DFT results

formula  symmetry  case  functional  remark  result
stannous hydrogen phosphate  #14  N_O, Wyckoff position 4e at (0.49, 0.08, 0.77)  r²SCAN+rVV10 with HSE06 band edges  further charges may be stable  acceptor ionization energy (0/-) 1.47 eV; (0/-) thermodynamic transition level below the conduction band edge 2.98 eV
indium gallium zinc oxide  #10  (Sn_In + V_Ga) complex, ordered alloy phase  HSE06  the host may rearrange around Sn_In–v_Ga(+1)  metastable (+/0) thermodynamic transition level above the valence band edge 1.52 eV; metastable donor ionization energy (+/0) 1.46 eV
(Sc0.9375Al0.0625)2Te3  #70  disordered solid solution  HSE06  -  E_g to the CB edge at the BZ-boundary k-point (0, 1, 0) 0.69 eV; energy of the lowest conduction band near the k-point (0.79, 0, 0) above the valence-band top 0.92 eV
ZnY2BaO5  #62  (0 0 1) face, top layer BaO, then Y, from the bulk band edges  r2SCAN  -  CBM depth below vacuum 0.20 eV
dialuminum triselenide  #9  Be_Al, 4a site at (0.16, 0.4, 0.49)  r²SCAN with HSE06 band edges  further charges may be stable  acceptor ionization energy (0/-) 0.78 eV; (0/-) thermodynamic transition level below the conduction band edge 2.12 eV
CaFe2P4O14  #2  -  r²SCAN+U  -  total magnetic moment per atom 0.00 μ_B/atom
CrB-type vanadium monoboride  #63  isolated Al solute atom  r2SCAN  it replaces V; with a chemical potential of -1.21 eV for the replaced atom  ΔH_sol (elemental solute reference) 0.83 eV
Ni8La16O33  #82  (0 0 1) face, top layer 4 O, then 4 La  r2SCAN  -  E_vac − E_F 2.53 eV